Computed values

1. Ba3La2S6 (space group I4/mmm): DFT-PBEsol average volume per atom 32.4 Å³/atom
2. Ag7CuO4 (space group R-3m): DFT-PBE average volume per atom 17.8 Å³/atom